Compound  Functional  Remark  Result
amorphous Al75Ti25 oxide  r2SCAN+rVV10  a learned potential made the glass; this method failed its lab check; its conductivities tend to be low  Allen–Feldman thermal conductivity κAF at T = 600 K 1.78 W/(m K)
a-(Bi2O3)0.117(SiO2)0.112(TeO2)0.771  r2SCAN+rVV10  a learned potential made the glass; this method failed its lab check; its conductivities tend to be low  Allen–Feldman thermal conductivity κAF at T = 100 K 0.281 W/(m K); Allen–Feldman thermal conductivity κAF at T = 150 K 0.357 W/(m K); Allen–Feldman thermal conductivity κAF at T = 200 K 0.409 W/(m K); Allen–Feldman thermal conductivity κAF at T = 250 K 0.446 W/(m K); Allen–Feldman thermal conductivity κAF at T = 400 K 0.506 W/(m K); Allen–Feldman thermal conductivity κAF at T = 500 K 0.525 W/(m K)